Calculated properties

DFT (r2SCAN) run on Na9ScMo6O24 [R-3], (11-20) surface plane (remark: perhaps lowered by a distortion) finished: surface energy = 0.40 J/m2
DFT (r2SCAN) run on CsCl-type TiCo, (211) surface plane finished: surface energy = 2.64 J/m2
DFT (r2SCAN) run on LaYO3 [Ibca], (011) surface finished: surface energy = 1.07 J/m2
DFT (r2SCAN) run on LiMnTiO4 [C2/c], (20-1) surface plane finished: surface energy = 0.92 J/m2
r²SCAN+U+rVV10 run on Ba2TiOF6 [Cc], (111) surface finished: surface energy = 0.69 J/m2
DFT (r2SCAN) run on CaGe4O9 [C2], (20-1) surface plane finished: surface energy = 1.27 J/m2
DFT (r2SCAN) run on Zr6CuBi2 [P-62m], (11-20) surface plane finished: surface energy = 1.45 J/m2
r²SCAN+rVV10 run on SrGa12O19 [P63/mmc], (0001) surface (remark: may be polar) finished: surface energy = 1.61 J/m2
r²SCAN+rVV10 run on ordered Sn0.25Ge0.75Te [R3m], (0001) surface plane finished: surface energy = 0.42 J/m2
DFT (r2SCAN) run on Hägg carbide (Fe5C2), (100) surface plane finished: surface energy = 2.10 J/m2
DFT (r2SCAN) run on Al5Se8 [F-43m], (311) surface plane finished: surface energy = 0.22 J/m2
DFT (r2SCAN) run on HfZrSb [Pnma], (001) surface plane finished: surface energy = 1.49 J/m2
DFT (r2SCAN) run on CaAgGa6 [P4/mmm], (102) surface finished: surface energy = 0.79 J/m2
DFT (r2SCAN) run on Mg2PdIn [F-43m], (331) surface plane finished: surface energy = 0.78 J/m2
DFT (r2SCAN) run on Ca2ZrTiGe2O10 [P-1], (10-2) surface plane finished: surface energy = 1.00 J/m2
DFT (r2SCAN) run on CaSnO3 [Pnma], (001) surface finished: surface energy = 1.44 J/m2
DFT (r2SCAN) run on ordered Mg0.75Zn0.25S [P-43m], (331) surface plane finished: surface energy = 0.82 J/m2
r²SCAN+rVV10 run on Cd2SnSe4 [I-4], (110) surface finished: surface energy = 0.69 J/m2
DFT (PBEsol) run on Ca5GeSi2 [I4/mcm], (001) surface finished: surface energy = 0.89 J/m2
DFT (PBEsol) run on iron diboride (FeB2) [Pnma], (100) surface plane, nonmagnetic calculation finished: surface energy = 3.17 J/m2
DFT (r2SCAN) run on SrCaYRuO6 [Pc], (10-1) surface plane finished: surface energy = 1.34 J/m2
r²SCAN+rVV10 run on KSnO2 [P21/c], (101) surface plane (remark: perhaps lowered by a distortion) finished: surface energy = 0.39 J/m2
DFT (r2SCAN) run on BaH(OH) [Pnma], (101) surface plane finished: surface energy = 0.47 J/m2
DFT (r2SCAN) run on MnCoGa [I4mm], (110) surface plane finished: surface energy = 1.57 J/m2
r²SCAN+rVV10 run on Ca3(BO3)P [P63/mmc], (10-13) surface plane (remark: may be polar) finished: surface energy = 1.15 J/m2
DFT (r2SCAN) run on MgRh2Sn [Fm-3m], (110) surface finished: surface energy = 1.37 J/m2
DFT (r2SCAN) run on L21 Cu2TiIn, (111) surface plane finished: surface energy = 1.65 J/m2
DFT (r2SCAN) run on yttrium heptatantalate (YTa7O19) [P-6c2], (10-11) surface plane finished: surface energy = 1.40 J/m2
DFT (r2SCAN) run on inverse Heusler Fe2CoGa, (210) surface plane finished: surface energy = 2.11 J/m2
DFT (r2SCAN) run on Co2Si3 [Pcca], (011) surface plane, nonmagnetic calculation (remark: perhaps lowered by a distortion) finished: surface energy = 1.36 J/m2
DFT (r2SCAN) run on Hf4AlC2 [Cmcm], (130) surface plane finished: surface energy = 1.95 J/m2
DFT (r2SCAN) run on Sr2CaTeO6 [P21/c], (11-1) surface plane finished: surface energy = 1.25 J/m2